Relaxed structures from a DFT study of Ba on Al's site in InAl3P4 (P-43m)

They can include metastable forms and reference structures, such as a clean host or a free molecule. Learned potentials proposed many of the starting structures, and made any amorphous part.

A periodic cell (Al17BaIn6P24, charge -1), relaxed in DD-RSH-CAM:
48
Lattice="-5.5794 -5.5794 5.5794 -5.5794 5.5794 5.5794 -5.5794 0 -11.1589" pbc="T T T"
P -7.034 -1.449 -9.683
P -9.756 -1.57 -6.966
P -7.381 1.085 -6.707
Al -8.312 -2.85 -5.547
In -5.542 -0.082 -5.525
Al -8.478 2.719 -5.511
P -9.539 -4.266 -4.192
P -7.01 -1.5 -4.054
P -9.763 1.437 -4.018
Al -2.785 -0.017 -2.786
Al -5.577 -2.793 -2.72
Ba -11.487 -2.568 -2.736
Al -8.26 0.062 -2.748
Al -11.189 2.794 -2.75
P -12.596 1.427 -1.462
P -6.941 1.532 -1.458
P -9.674 4.113 -1.473
P -7.02 -4.154 -1.435
P -4.112 -1.449 -1.429
P -9.378 -1.24 -1.222
In -16.69 -0.03 0.004
In -5.575 0.006 0.016
Al -8.344 2.803 -0.012
Al -8.261 -2.775 0.068
In -11.094 0.047 0.05
P -9.658 -4.14 1.437
P -12.593 -1.512 1.378
P -7.018 4.154 1.425
P -7.006 -1.411 1.536
P -4.103 1.449 1.472
P -9.684 1.532 1.501
Al -11.138 -2.783 2.698
Al -5.569 2.825 2.737
Al -13.872 -0.057 2.758
Al -2.892 -0.117 2.836
Al -8.357 0.054 2.805
Al -5.664 -2.781 2.868
P -9.751 -1.444 4.007
P -7.011 1.549 4.08
P -4.101 4.096 4.086
P -7.068 -4.165 4.167
Al -8.484 -2.776 5.484
In -5.55 0.076 5.512
In -11.101 0 5.568
Al -8.358 2.801 5.603
P -7.519 -1.004 6.575
P -9.807 1.574 7.054
Al -8.489 0.119 8.338

A periodic cell (Al17BaIn6P24, net moment 1 μB), relaxed in DD-RSH-CAM with forces of up to 0.25 eV/Å left:
48
Lattice="-5.5794 -5.5794 5.5794 -5.5794 5.5794 5.5794 -5.5794 0 -11.1589" pbc="T T T"
P -7.543 0.952 -6.64
Al -8.357 -2.854 -5.593
In -5.535 -0.143 -5.535
Al -8.535 2.779 -5.53
P -9.601 -4.224 -4.206
P -7.041 -1.518 -4.09
P -9.786 1.435 -4.08
Al -8.226 0.135 -2.852
Al -2.792 -0.01 -2.842
Al -11.2 2.8 -2.791
Al -5.561 -2.78 -2.748
Ba -11.227 -2.736 -2.173
P -7.023 -4.155 -1.499
P -4.114 -1.43 -1.468
P -12.623 1.445 -1.513
P -6.924 1.565 -1.508
P -9.67 4.115 -1.532
P -9.215 -1.017 -1.123
Al -8.335 2.815 -0.052
Al -8.21 -2.775 0.035
In -5.582 0.021 -0.034
In -11.138 0.135 0.037
P -12.559 -1.515 1.336
P -9.674 -4.116 1.365
P -1.463 -1.453 1.429
P -4.121 1.458 1.425
P -7.019 4.136 1.412
P -6.967 -1.426 1.502
P -9.665 1.546 1.475
Al -11.083 -2.749 2.698
Al -2.954 -0.15 2.727
Al -13.887 -0.041 2.679
Al -5.58 2.791 2.741
Al -5.621 -2.831 2.817
Al -8.335 0.047 2.765
P -9.686 -1.423 4.027
P -7.084 -4.156 4.105
P -7.016 1.497 4.095
P -4.194 -1.568 4.156
Al -8.415 -2.768 5.509
In -11.124 -0.011 5.536
In -5.617 -0.02 5.549
Al -8.367 2.799 5.555
P -7.213 -1.363 6.89
P -9.753 1.512 7.002
Al -8.428 0.037 8.277
P -9.708 -1.464 9.638
In -11.146 0.001 11.125

A periodic cell (Al17BaIn6P24, charge +1), relaxed in DD-RSH-CAM:
48
Lattice="-5.5794 -5.5794 5.5794 -5.5794 5.5794 5.5794 -5.5794 0 -11.1589" pbc="T T T"
P -9.72 -1.582 -6.992
P -7.427 0.913 -6.505
In -11.033 0.116 -5.696
Al -8.34 -2.866 -5.492
In -5.406 -0.146 -5.442
Al -8.459 2.774 -5.41
P -9.656 -4.146 -4.069
P -12.554 4.129 -4.14
P -7.023 -1.504 -4.046
P -9.742 1.419 -3.992
Ba -12.082 -2.758 -2.797
Al -2.744 -0.009 -2.792
Al -5.574 2.763 -2.844
Al -8.316 -0.026 -2.697
Al -11.187 2.803 -2.729
P -7.02 -4.129 -1.453
P -15.183 -1.494 -1.494
P -9.641 -1.474 -1.466
P -4.08 -1.447 -1.465
P -9.639 4.097 -1.484
P -12.59 1.443 -1.42
P -6.961 1.467 -1.441
Al -8.335 -2.746 -0.028
In -16.601 0.001 0.016
In -11.047 -0.016 -0.014
In -5.514 0 0.002
Al -8.317 2.786 -0.01
P -12.563 -1.467 1.426
P -7.018 -1.411 1.448
P -6.989 4.139 1.433
P -9.625 -4.105 1.465
P -9.678 1.501 1.452
P -4.019 1.469 1.478
Al -8.337 0.052 2.748
Al -5.525 2.829 2.737
Al -5.661 -2.77 2.79
Al -2.862 -0.179 2.789
Al -13.9 -0.001 2.756
Al -11.129 2.766 2.832
P -9.732 -1.41 4.011
P -6.993 -4.164 4.148
P -6.997 1.534 4.055
Al -8.467 -2.804 5.402
In -11.135 0.016 5.553
Al -8.322 2.826 5.561
P -7.511 -0.899 6.487
P -9.755 1.57 7.002
Al -8.48 0.193 8.384

A periodic cell (Al17BaIn6P24, charge +1), relaxed in DD-RSH-CAM:
48
Lattice="-5.5794 -5.5794 5.5794 -5.5794 5.5794 5.5794 -5.5794 0 -11.1589" pbc="T T T"
P -9.739 -1.588 -6.99
P -7.471 0.901 -6.497
In -11.042 0.106 -5.685
Al -8.328 -2.861 -5.511
In -5.402 -0.128 -5.459
Al -8.48 2.782 -5.408
P -9.618 -4.174 -4.1
P -7.017 -1.485 -4.069
P -12.561 4.126 -4.136
P -9.751 1.42 -3.991
Ba -11.93 -2.745 -2.776
Al -2.747 -0.014 -2.793
Al -5.575 2.767 -2.848
Al -8.3 -0.006 -2.706
Al -11.188 2.802 -2.729
P -7.017 -4.127 -1.454
P -15.199 -1.496 -1.496
P -4.083 -1.452 -1.467
P -9.637 4.099 -1.484
P -9.587 -1.435 -1.42
P -12.593 1.438 -1.43
P -6.955 1.476 -1.437
Al -8.312 -2.753 -0.004
In -16.617 -0.002 0.009
In -11.055 -0.005 -0.003
In -5.516 -0.004 -0.001
Al -8.318 2.786 -0.008
P -12.567 -1.475 1.415
P -6.989 4.14 1.431
P -9.624 -4.107 1.467
P -7.012 -1.401 1.462
P -9.68 1.506 1.456
P -4.032 1.463 1.475
Al -5.537 2.821 2.736
Al -5.665 -2.774 2.793
Al -2.883 -0.187 2.78
Al -13.883 -0.012 2.76
Al -8.344 0.053 2.754
Al -11.136 2.775 2.826
P -9.741 -1.415 4.007
P -7.003 -4.165 4.143
P -6.999 1.525 4.067
Al -8.482 -2.815 5.398
In -11.137 0.013 5.549
Al -8.328 2.823 5.563
P -7.544 -0.906 6.487
P -9.769 1.57 6.999
Al -8.497 0.192 8.389
